Calculated properties

compound & space group & system & functional & remark & result \\
\hline
bare Co(0001) slab & - & C atom (bonded to H and 2 C, and to 3 Co of the surface) of intact adsorbed Pt(MeCp)Me3, adsorbed at a surface density of 1.19 × 10¹⁴ per cm² & PBEsol ΔSCF on r2SCAN+rVV10 geometries & its lab check passed, but had no case like this; at best metastable, as a reacted form is lower & C 1s core-level binding energy relative to EF (calibrated against one experimental peak) 285.36 eV \\
zinc blende ZnS & - & no applied stress or strain & r2SCAN+rVV10 & - & cell parameter a 5.369 Å \\
the gas-phase dissociation PCl2(hmds) → PCl(hmds) + Cl & - & hmds: bis(trimethylsilyl)amido & PBE0-D3(BJ)//ωB97X-D3(BJ) & not checked against measurements & BDE(0 K) 3.35 eV \\
zinc-blende gallium antimonide & - & Gd-on-Ga substitution (GdGa) & r2SCAN+rVV10 & - & gadolinium Bader net charge at a total defect charge of 0 1.52 e \\
unsupported 6-cation-layer HfO₂ (101) slab cleaved from the tetragonal P42/nmc phase & - & indexed on a 3.6 × 3.6 × 5.2 Å cell, with 2 H2O taken up on each face, doped with 2 Y for Hf and 1 O vacancy per 45 Å² cell, dopants in the outermost cation layer at the face with the lower vacuum level before doping & r2SCAN+rVV10 & not checked against measurements; includes the doped film's leaving its phase & doping reaction energy (reactant: bixbyite Y₂O₃, by-product: monoclinic HfO₂) -0.814 eV per Y \\
fluorite calcium fluoride & - & Pt-on-Ca substitution (PtCa) & DD-RSH-CAM & this charge state isn't settled & d_min(Pt–F), q = +4 1.91 Å; Pt displacement from the ideal lattice site, charge state +4 0.00 Å; d_min(Pt–F), q = +2 1.90 Å; Pt displacement from the ideal lattice site, charge state +2 0.00 Å; d_min(Pt–F), q = +1 1.95 Å; Pt displacement from the ideal lattice site, charge state +1 0.00 Å \\
Si(100)-(2×1), with one F on each dimer atom & - & N atom (bonded to 2 C and Ti; one of 3 alike) of intact adsorbed Ti(NMe2)4, coverage 0.85 per nm² & r2SCAN on r2SCAN+rVV10 geometries & partly dissociated, with a bond stretched by over 18%; at best metastable, as a reacted form is lower & net Bader charge of the nitrogen atom in the ground state -1.23 e; final-state Bader charge of N, including the core-hole charge -1.18 e; Bader electrons gained by the adsorbate upon core-hole creation (overestimates the charge transfer) 0.14; range (max − min) of N 1s shifts over like atoms in the initial-state approximation 0.29 eV \\
SiGe (F-43m) with V on 3.12% of the Si sites (7.3×10²⁰ cm⁻³) & - & ordered alloy, periodic array of neutral dopants, at the undoped r2SCAN lattice, no spin-orbit coupling & DFT (r2SCAN) & not checked against measurements & shift of the lowest majority-spin component of the split CBM relative to the undoped CBM 0.036 eV; spectral weight of the lowest majority-spin level of the split conduction band minimum 78 %; change in energy on doping of the second-lowest component of the split majority-spin conduction band edge 0.485 eV; spectral weight of the second-lowest CBM-derived level (majority spin) 10 % \\
WSi₂ (tungsten disilicide) & I4/mmm & free-standing 1.14 nm thick (110) film, thickness: 5 atomic layers, top-side adsorbate: ordered H at 5.6 atoms/nm², temperature: 300 K, transport direction: [11̄1̄], partitioning: atomic-sphere projection & DFT (r2SCAN) & - & fraction of the ballistic conductance carried by the adsorbed H atoms 0.3 %; G_layer/G_total (ballistic, layer 1 from the top, W/Si) 36.6 %; G_layer/G_total (ballistic, layer 2 from the top, W/Si) 10.2 %; G_layer/G_total (ballistic, layer 3 from the top, W/Si) 9.8 %; G_layer/G_total (ballistic, layer 4 from the top, W/Si) 11.3 %; G_layer/G_total (ballistic, layer 5 from the top, W/Si) 31.8 % \\
low-density amorphous InGaZnO₄ (4.75 g/cm³) & - & O atom (of a hydroxyl; neighbours In at 2.18 Å (which has 5 O), In at 2.26 Å (5 O), In at 2.28 Å (5 O); H at 0.999 Å; 1.0 Å from the defect) at interstitial H (charge +1; as a hydroxyl; nearest metals In at 2.5 Å, In at 2.5 Å, Zn at 2.6 Å, In at 2.7 Å and In at 2.7 Å), spectral broadening 1 eV, measured ZnO peak used as the energy calibration standard & LAK with a full core hole on r2SCAN geometries & not checked against measurements; a learned potential made the glass & oxygen K-edge photoabsorption cross section at peak 1 of 2 0.75 Mb; cross section at the 2nd of 2 maxima in the O K-edge NEXAFS 1.20 Mb \\
clean C54 TiSi₂(001) surface & - & surface Ti atom (bonded to H and 8 Si, and to C and Al of the adsorbate; level with the adsorbate-free surface's top heavy atom) beside reacted AlHMe2 (split into C2H6Al (on Si and Ti) and H (on Si and Ti)), adsorbed at a surface density of 0.64 × 10¹⁴ per cm² & PBEsol ΔSCF on r2SCAN+rVV10 geometries & its lab check passed, but had no case like this; the thin slab distorts; the surface is metastable, as it has a lower form; its calibration, in a metal, may not carry over; other products may be lower & Ti 2p3/2 core-level binding energy relative to EF (calibrated against one experimental peak) 453.92 eV \\
a Ga vacancy near the interface of SiO2 on the polar faces of Al0.25Ga0.75N & - & 3.9 Å into the Al0.25Ga0.75N from interface 2, the N face, (000-1), of Al0.25Ga0.75N against SiO2, at a site bonded to 4 N, Fermi level at the VBM of Al0.25Ga0.75N, against α-Ga & DFT (r2SCAN) & one site in one model; not converged with the cell's size; an unsure charge correction; not checked against measurements & ΔEf, charge state -2 9.74 eV; ΔEf, charge state -3 11.42 eV \\
perovskite BaZrO₃ with 2 Al substituting for Zr and 1 O vacancy per 8 formula units & - & lowest-energy configuration found, zero stress, space group Amm2 & HSE06 on r2SCAN+rVV10 geometries & not checked against measurements; its symmetry isn't settled & calculated band gap 4.5 eV \\
Ge(001)-(2×1) with all other surface sites capped by H & - & reaction H* + Br* → HBr(g) (recombinative desorption) at the two atoms of one dimer (Ge-H and Sn-Br), surface supercell of 2.56 nm² & r2SCAN+rVV10 & - & ZPE correction to the reaction energy, with separated products as the final state -0.06 eV \\
beta-gallium oxide & C2/m & complex of a Ga-site vacancy and a Ca-on-Ga substitution (VGa–CaGa), charge -1, spin 1/2, on the Ga site with 4 O at a mean 1.84 Å and the Ga site with 6 O at a mean 2.00 Å, about C1 symmetry, nucleus: O with 1 O at 1.30 Å, 1 Ga at 2.18 Å and 1 Ca at 2.37 Å, with the most spin & PBEsol on HSE06 geometries & - & isotropic ¹⁷O hyperfine constant A_iso -21.2 MHz; electron–nuclear dipolar coupling constant T for ¹⁷O (A∥ = A_iso + 2T) -75.3 MHz; Voronoi spin population of the atom 0.450 electrons \\
RuCp2 adsorbed on bare diamond(100), with symmetric dimers (2×1) & - & 0.99 intact molecules per nm² & HSE06-D3//r2SCAN+rVV10 & the same calculation in r2SCAN+rVV10 missed its lab check; partly dissociated, with a bond stretched by over 18%; at best metastable, as a reacted form is lower in r2SCAN+rVV10 & binding energy to the surface (negative if bound) -4.41 eV \\